Computed values

compound & space group & case & method & distance r(C–Sn) to the nearest Sn (counting atoms neighbouring C or its initial position) [Å] & C–Sn stretching force constant for the nearest Sn among the neighbors of C and of its initial site [eV/Å²] & interatomic distance from C to its 2nd nearest Sn among the neighbours of C and of its original site [Å] & C–Sn stretching force constant for the 2nd nearest Sn atom among the neighbors of C and of its initial site [eV/Å²] & C–Sn distance for the 3rd nearest Sn atom among the neighbors of C and of its initial site [Å] & longitudinal spring constant between carbon and its 3rd nearest tin atom among the neighbors of its relaxed and initial positions [eV/Å²] \\
\hline
rutile stannic oxide & P42/mnm & C replacing O, charge +4, C relaxed off the site, like an interstitial beside a vacancy & r2SCAN meta-GGA & 2.73 & 3.3 & 3.63 & 2.5 & 5.01 & 0.2 \\